First-principles data

According to LAK on r2SCAN geometries, an In atom (bonded to 6 O at 2.13 to 2.36 Å) in amorphous In-Ga-Zn oxide (In:Ga:Zn = 2:1:3) (defect-free, quenched sample 3) (remark: such values missed their lab check, which had only other elements; a learned potential made the glass; the sign means little, as η is near 1) has a ¹¹⁵In NQCC (C_Q) of 115 MHz.

At the r2SCAN meta-GGA level, an In atom (bonded to 6 O; 3.95 Å from the defect) at an O vacancy holding one H (charge +1; as H on metal; the missing O was bonded to 3 In; nearest metals In at 2.1 Å, In at 2.2 Å, In at 2.5 Å, Zn at 3.1 Å and Zn at 3.1 Å) in amorphous ternary oxide containing indium and zinc in a mole ratio of 2 to 1 (remark: such values missed their lab check, which had only other elements; a learned potential made the glass; the sign means little, as η is near 1) shows a ¹¹⁵In NQCC (C_Q) of -162 MHz and an EFG asymmetry parameter η of 0.95.